- α-Al2O3 (space group R-3c, rhombohedral), Si dopant on an Al site next to a Zn dopant on an Al site, charge +1, spin 1/2, about C1 symmetry, nucleus: Al with 6 O at 1.85 to 1.97 Å, 1.86 Å from the atom with the most spin: HSE06 hybrid DFT (remark: the isotropic part lacks core polarization) aluminum-27 A-tensor principal value closest to zero -10.6 MHz, ²⁷Al principal hyperfine constant Aii (middle in magnitude) -10.7 MHz, largest-magnitude principal component of A(²⁷Al) -11.9 MHz
- wurtzite AlN (space group P63mc), Be on Al's site next to Hf on Al's site, charge -1, spin 1/2, about C1 symmetry, nucleus: Al with 4 N at 1.88 to 1.92 Å, 3.0 Å from the atom with the most spin: HSE06 hybrid DFT (remark: the isotropic part lacks core polarization) aluminum-27 A-tensor principal value closest to zero -3.59 MHz, ²⁷Al principal hyperfine constant Aii (middle in magnitude) -3.62 MHz, largest-magnitude principal component of A(²⁷Al) 15.3 MHz